Computed values

SnZrSe4 in P2/m, No. 10, 2D form, 1 layer thick / DFT-LDA / WF: 6.05 eV
thortveitite-type In2Si2O7, (110)-oriented surface, 15.7 Å thick / DFT (PBE) / electron affinity: 5.04 eV
Zr2Rh in I4/mcm / r2SCAN meta-GGA / unit-cell parameter a: 6.495 Å / c-axis length: 5.649 Å; vs experiment: a = 6.493, c = 5.604 Å (CuAl2-type)
Si4GeC3 in P-43m, No. 215 / DFT (PBE) / ρ: 3.569 g cm⁻³ / mean nearest-neighbour distance: 2.004 Å / unit-cell parameter a: 4.685 Å / average distance d_avg from C to the 4 nearest atoms: 1.974 Å / average distance d_avg from Ge to the 4 nearest atoms: 2.216 Å
Au3Pd in Fm-3m, No. 225 / DFT (PBE) / electronic density of states near the Fermi level (within about 0.4 eV): 0.327 states/eV per atom
V2CdO6 in C2/m, No. 12, (010)-oriented surface, 7.2 Å thick / SCAN / ionization potential: 7.78 eV
Au3Pd2 in C2/m, No. 12 / rev-vdW-DF2 (remark: doubtful) / electronic density of states near the Fermi level (within about 0.2 eV): 0.414 states/eV per atom
VHfSi in P4/nmm, No. 129, (100)-oriented surface, 9.1 Å thick / DFT-LDA / WF: 4.33 eV
Sc2SeTeS, 2D form / DFT (PBE) (remark: doubtful: it includes the strain energy of another functional's geometry) / ΔH_f: -1.54 eV atom⁻¹
TiTaCN in P4/mmm, No. 123, V(Ti)×, 32-atom host supercell, chemical potentials taken from the elemental phases / DFT (PBE) / E_form: 4.25 eV
NiCoHf3Si3 in Cmc21, No. 36 / SevenNet-l3i5 (machine-learned potential) / volume: 15.3 Å^3/atom
fluorite-type CuAl2, Al(Cu)×, 24-site supercell, μ_Al at the Al-rich limit / DFT (PBEsol) / E_form: 0.70 eV
Al3GaP2As2 in Pm, No. 6, Pb(Ga), on 1 of 4 sublattice sites / r²SCAN+rVV10 (remark: doubtful: it includes the strain energy of another functional's geometry) / substitutional energy: 1.90 eV
B2 CoSi / DFT (PBEsol) / volume: 10.4 Å^3/atom
ordered Sn0.5Ge0.5O2 in F222, No. 22 / PET-OMat-S (machine-learned potential) / volume: 12.6 Å^3/atom
BiSb3Se3Te3 in Pm, No. 6 / HSE06@PBE (remark: doubtful: the step to a band edge, which was taken from another method's bands, may not hold here) / calculated E_g: 0.23 eV
ordered Na0.75Li0.25I in Pm-3m, No. 221 / r2SCAN meta-GGA / volume: 32.2 Å^3/atom
Sn8CuAu in C222, No. 21 / DFT (PBE) / unit-cell parameter a: 6.655 Å / unit cell dimension b: 11.72 Å / c-axis length: 6.535 Å / ρ: 7.884 g cm⁻³ / mean nearest-neighbour distance: 2.822 Å / shortest interatomic distance: 2.803 Å
NaAlGe in P4/nmm / DFT (PBEsol) / unit-cell parameter a: 4.145 Å / c-axis length: 7.362 Å / ρ: 3.219 g cm⁻³ / mean nearest-neighbour distance: 2.778 Å / shortest interatomic distance: 2.608 Å; vs experiment: a = 4.163, c = 7.415 Å (anti-PbFCl type, single crystal, single-crystal XRD)
CrNaN2 in I-42d, No. 122, Na(Cr)×, 32-atom host supercell, chemical potentials taken from the elemental phases / WC (remark: doubtful: it includes the strain energy of another functional's geometry) / E_form: 1.93 eV
Al5InGa2P6As2 in P1 / r2SCAN meta-GGA / volume: 21.7 Å^3/atom
GaInSSe, 2D form / PBE0@PBE / calculated E_g: 3.29 eV
Ba2OI2 in Ibam, neutral I vacancy, 30-atom cell / DFT-LDA (remark: doubtful: the moment doesn't fit the electron count, so bands are partly filled on this k-mesh) / total spin moment m_s of the cell: 0.755 μB / largest on-site spin moment: 0.009 μB
TaTiSi2 in Immm, No. 71, (100)-oriented surface, 7.1 Å thick / DFT (PBEsol) (remark: doubtful) / electronic density of states near the Fermi level (within about 0.2 eV): 0.683 states/eV per atom
ZrHf2S6 in C2/m, No. 12, 2D form, thickness of 2 layers / DFT (PBEsol) / ionization potential: 6.33 eV
2H-CrSe2, B(i)×, biaxially strained by +1% in the (0001) plane, cell of 24 atoms / DFT-LDA / calculated occupied-unoccupied gap: 0.132 eV
PbF4 in I4/mmm, No. 139, 2D form, thickness of 2 layers / PBE0@PBE (remark: doubtful: the k-points may have missed a band edge, or a crossing of bands) / ionization potential: 12.95 eV
ordered Ga0.2Al0.8P in R3m, No. 160, (11-20)-oriented surface, 3.9 Å thick / HSE03 / electron affinity: 3.62 eV
GeSi2N4 in Pm, No. 6, V(Si)× (site 2 of 4), 42-atom host supercell, chemical potentials taken from the elemental phases / DFT (PBEsol) / E_form: 11.76 eV
ZrWS2Te2 in P-6m2, No. 187, Se(Te), on 1 of 8 sublattice sites / rev-vdW-DF2 / electronic density of states near the Fermi level (within about 0.4 eV): 0.481 states/eV per atom
CuAu-type BiNa / r²SCAN+D4 / electronic density of states near the Fermi level (within about 0.2 eV): 0.338 states/eV per atom / Fermi velocity averaged over the Fermi surface: 11.41 10⁵ m/s
willemite-II Si3N4 in I-43d, No. 220, V(N)×, 28-site supercell, μ_Si at the Si-rich limit / PET-OMat-S (machine-learned potential) / E_form: 2.67 eV